Calculated properties

Crystal & Symmetry & Case & Theory & Result \\
\hline
Mg$_{2}$STe & P3m1 & biaxially strained by +2.25% in the (0001) plane & rSCAN & cell volume per atom 28.5 Å³/atom \\
TiAg & Pmma & - & LAK & net spin moment 0.65 μB/atom \\
MgPt$_{2}$In & I4/mmm & - & optB88-vdW & Debye temperature from elastic wave velocities 255.1 K \\
Rh$_{2}$ZnGe & P4/mmm & - & hybrid DFT (HSE06) & average DOS within approximately ±0.2 eV of the Fermi level 0.292 states/eV per atom; average electron speed at the Fermi level 5.625 10⁵ m/s; Voigt–Reuss–Hill shear modulus 50.84 GPa; VRH Young's modulus 140.5 GPa; single-crystal elastic constant C11 285.6 GPa; single-crystal elastic constant C12 177.4 GPa \\